DFT results

| Crystal | Symmetry | System | Functional | Result |
|---|---|---|---|---|
| hexagonal Hg2NBr | - | - | DFT-HSE06 | calculated E_g 2.15 eV |
| Ca2ZrTiSi2O10 | P-1, No. 2 | - | DFT-r2SCAN | occupation n_4d per Zr atom 1.7; mean energy of the filled zirconium 4d states measured from the valence band edge -2.99 eV; occupation n_3d per Ti atom 1.9; mean energy of the filled titanium 3d states measured from the valence band edge -2.85 eV; occupation n_3p per Si atom 0.9; mean energy of the filled silicon 3p states measured from the valence band edge -3.92 eV |
| Ca2RhSi | R3m | - | r2SCAN+rVV10 | absorption cross section per particle volume (C_abs/V) for a small sphere immersed in water, 400 to 700 nm 35 μm²/μm³; absorption cross section per particle volume (C_abs/V) for a small sphere immersed in water, 700 to 1350 nm 9.4 μm²/μm³ |
| ScPd4Sn | C2/m | - | DFT-r2SCAN | average volume per atom 16.5 A^3/atom |
| EuPdSi3 | I4mm, No. 107 | 151Eu Mössbauer spectroscopy | DFT-r2SCAN | Eu isomer shift relative to EuF3 -9.2 mm/s; quadrupolar coupling constant at the Eu nucleus 3.72 mm/s; V_zz at the Eu nucleus 2.96 ×10²¹ V/m²; EFG asymmetry parameter η at the Eu site 0.08 |
| Bi10Te3 | R-3m | - | r2SCAN+rVV10 | spectral reflectance R(λ) at 450 nm 77 %; spectral reflectance R(λ) at 550 nm 73 %; spectral reflectance R(λ) at 633 nm 67 %; spectral reflectance R(λ) at 650 nm 66 % |
| HfPt | Pnma, No. 62 | - | DFT-r2SCAN | hafnium 5d density of states at the Fermi energy per eV per hafnium atom 0.75; platinum 5d density of states at the Fermi energy per eV per platinum atom 0.11 |
| Ra2LuNbO6 | Fm-3m, No. 225 | - | DFT-r2SCAN | ΔE(VB1–VB2) 0.00 eV |